First-principles data

La on Zr's site in HfZrO4 (Pc) (polar orthorhombic phase, Hf and Zr in alternate (001) planes, charge 0, spin 1/2, about C1 symmetry, nucleus: O with 1 Zr at 2.12 Å, 2 Hf at 2.13 to 2.24 Å and 1 La at 2.44 Å, 4.67 Å from the atom with the most spin) was studied in HSE06 (remark: a lower, rearranged state exists), where its isotropic ¹⁷O hyperfine coupling a equals -3.67 MHz, its axial ¹⁷O hyperfine coupling b (A∥ = a + 2b) equals -2.70 MHz, its quadrupole coupling eQVzz/h of ¹⁷O equals -1.60 MHz, its field-gradient asymmetry η equals 0.75, its net spin on the atom (in its Voronoi cell) equals 0.015 electrons and its net s spin on the atom (in its PAW sphere) equals 0.001 electrons.

Within DD-PBE0 on HSE06 geometries, the Ge_Si–F_O center in quartz (SiO₂) (P3₂21, trigonal) (charge 0, spin 1/2, about C1 symmetry, nucleus: O with 1 Si at 1.60 Å and 1 Ge at 1.75 Å, 1.75 Å from the atom with the most spin) is found to have an isotropic ¹⁷O hyperfine coupling a of -81.1 MHz, an axial ¹⁷O hyperfine coupling b (A∥ = a + 2b) of -17.2 MHz, a quadrupole coupling eQVzz/h of ¹⁷O of -6.30 MHz and a net spin on the atom (in its Voronoi cell) of 0.098 electrons.

Within PBEsol on HSE06 geometries, interstitial Al in α-Al2O3 (R-3c) (charge 0, spin 1/2, about C3 symmetry, nucleus: O with 3 Al at 1.75 to 1.80 Å, 2.94 Å from the atom with the most spin, mean of 3 alike) (remark: the state is in doubt) is found to have an isotropic ¹⁷O hyperfine coupling a of -34.1 MHz, an axial ¹⁷O hyperfine coupling b (A∥ = a + 2b) of -6.70 MHz and a net spin on the atom (in its Voronoi cell) of 0.051 electrons.

Within PBEsol on HSE06 geometries, the point defect Ga_Sn in rutile SnO₂ (charge +1, spin 1, about C2v symmetry, nucleus: O with 2 Sn at 2.19 Å and 1 Ga at 2.21 Å, with the most spin, mean of 2 alike) (remark: not a gapped ground state in this method) is found to have an isotropic ¹⁷O hyperfine coupling a of -10.3 MHz, an axial ¹⁷O hyperfine coupling b (A∥ = a + 2b) of -40.5 MHz, a quadrupole coupling eQVzz/h of ¹⁷O of -5.34 MHz and a net spin on the atom (in its Voronoi cell) of 0.566 electrons.

The point defect Vac_Y in C-type Y₂O₃ (charge +1, spin 1, on the Y site with 6 O at a mean 2.28 Å, about C1 symmetry, nucleus: O with 3 Y at 2.15 to 2.23 Å, 3.14 Å from the atom with the most spin) was studied in PBEsol on HSE06 geometries (remark: the state is in doubt), where its isotropic ¹⁷O hyperfine coupling a equals -3.43 MHz, its axial ¹⁷O hyperfine coupling b (A∥ = a + 2b) equals -10.1 MHz and its net spin on the atom (in its Voronoi cell) equals 0.140 electrons.

Within HSE06, the point defect Ni_Hf in monoclinic HfO₂ (charge -1, spin 1/2, about C1 symmetry, nucleus: O with 1 Ni at 1.86 Å and 2 Hf at 2.05 to 2.06 Å, 1.86 Å from the atom with the most spin) (remark: the ground state is unsure) is found to have an isotropic ¹⁷O hyperfine coupling a of -7.61 MHz, an axial ¹⁷O hyperfine coupling b (A∥ = a + 2b) of 7.77 MHz, a quadrupole coupling eQVzz/h of ¹⁷O of -6.41 MHz, a field-gradient asymmetry η of 0.37, a net spin on the atom (in its Voronoi cell) of -0.057 electrons and a net p spin on the atom (in its PAW sphere) of -0.051 electrons.

Within DD-PBE0 on HSE06 geometries, the N_O–F_O center in ZnO (charge +1, spin 1/2, about Cs symmetry, nucleus: O with 4 Zn at 1.97 to 1.99 Å, 3.16 Å from the atom with the most spin, mean of 2 alike) is found to have an isotropic ¹⁷O hyperfine coupling a of -12.1 MHz, an axial ¹⁷O hyperfine coupling b (A∥ = a + 2b) of -8.46 MHz, a quadrupole coupling eQVzz/h of ¹⁷O of -0.89 MHz and a net spin on the atom (in its Voronoi cell) of 0.048 electrons.

Within DD-PBE0 on HSE06 geometries, the Vac_O–Mg_Ga center in β-Ga₂O₃ (charge 0, spin 1/2, on the O site with 3 Ga at a mean 1.91 Å and the Ga site with 6 O at a mean 2.00 Å, about C1 symmetry, nucleus: O with 3 Ga at 1.88 to 2.04 Å and 1 Mg at 2.11 Å, 4.26 Å from the atom with the most spin) (remark: this charge is never the stable one) is found to have an isotropic ¹⁷O hyperfine coupling a of -15.1 MHz, an axial ¹⁷O hyperfine coupling b (A∥ = a + 2b) of -1.64 MHz, a quadrupole coupling eQVzz/h of ¹⁷O of -3.64 MHz and a net spin on the atom (in its Voronoi cell) of 0.013 electrons.

Within DD-PBE0 on HSE06 geometries, the Hᵢ–Vac_In center in bixbyite In₂O₃ (Ia3̄, cubic) (charge -1, spin 1/2, on the In site with 6 O at a mean 2.19 Å, about C1 symmetry, nucleus: O with 3 In at 2.18 to 2.29 Å, with the most spin) (remark: this charge is never the stable one) is found to have an isotropic ¹⁷O hyperfine coupling a of -49.3 MHz, an axial ¹⁷O hyperfine coupling b (A∥ = a + 2b) of -131 MHz, a quadrupole coupling eQVzz/h of ¹⁷O of -13.4 MHz and a net spin on the atom (in its Voronoi cell) of 0.894 electrons.

Within PBEsol on HSE06 geometries, the point defect Cu_Ti in rutile TiO₂ (charge 0, spin 3/2, about C1 symmetry, nucleus: O with 2 Ti at 1.87 to 1.98 Å and 1 Cu at 1.97 Å, 1.97 Å from the atom with the most spin, mean of 2 alike) (remark: a lower, rearranged state exists) is found to have an isotropic ¹⁷O hyperfine coupling a of -19.6 MHz, an axial ¹⁷O hyperfine coupling b (A∥ = a + 2b) of -6.07 MHz, a quadrupole coupling eQVzz/h of ¹⁷O of -4.03 MHz and a net spin on the atom (in its Voronoi cell) of 0.132 electrons.

Within DD-PBE0 on HSE06 geometries, the point defect Nᵢ in monoclinic ZrO₂ (charge 0, spin 1/2, about C1 symmetry, nucleus: O with 3 Zr at 2.05 to 2.17 Å, 2.52 Å from the atom with the most spin) (remark: this charge is never the stable one) is found to have an isotropic ¹⁷O hyperfine coupling a of -13.5 MHz, an axial ¹⁷O hyperfine coupling b (A∥ = a + 2b) of -8.32 MHz, a quadrupole coupling eQVzz/h of ¹⁷O of -0.78 MHz and a net spin on the atom (in its Voronoi cell) of 0.048 electrons.

Within HSE06, the point defect P_Si in Si₂N₂O (Cmc2₁, orthorhombic) (charge 0, spin 1/2, about C1 symmetry, nucleus: O with 1 Si at 1.65 Å and 1 P at 1.69 Å, 1.69 Å from the atom with the most spin) (remark: this charge is never the stable one) is found to have an isotropic ¹⁷O hyperfine coupling a of -130 MHz, an axial ¹⁷O hyperfine coupling b (A∥ = a + 2b) of -26.8 MHz, a quadrupole coupling eQVzz/h of ¹⁷O of -5.96 MHz, a field-gradient asymmetry η of 0.71, a net spin on the atom (in its Voronoi cell) of 0.169 electrons and a net s spin on the atom (in its PAW sphere) of 0.014 electrons.